First-principles data

compound & space group & theory & remark & enthalpy of mixing ΔH_mix from the R-3 end members MgTiO3 and GeTiO3 [meV/atom] \\
\hline
MgGeTi2O6 & R3 & WC & doubtful: it includes the strain energy of another functional's geometry & 67.20 \\